Calculated properties

transition-state theory on r2SCAN+rVV10 gives the reaction O-Mn(C5H5)* + H2S → O-Mn(SH)* + CpH (co-reactant's ligand exchange; following O-H* + MnCp2 → O-Mn(C5H5)* + CpH; the grafted Mn is bonded to one O and one OH of the surface) on SiO₂(101) surface (α-cristobalite) bearing 4.9 OH/nm² as single silanols (in-plane supercell area 1.63 nm²) (remark: this method missed its lab check on barriers; the reference surface isn't in its lowest form; the reference surface relaxed to a lower form) a log10 k_ads→TS (k in s⁻¹) at 300 °C of 9.5 and a log10 k_ads→TS (k in s⁻¹) at 400 °C of 9.9.